At the r2SCAN level, Re₃P₄ (space group P-1) shows a lattice parameter a of 3.030 Å, a unit-cell edge length b of 6.040 Å and a c of 6.279 Å. According to r2SCAN, a substitutional As impurity at the O site in rhombohedral In₂O₃ (substituted fraction x = 1/24) has a lattice parameter a of 5.584 Å, a c of 14.73 Å, an average distance from the dopant site to its 4 nearest neighbors of 2.499 Å and a lattice volume change on a per-atom basis of 3.907 %.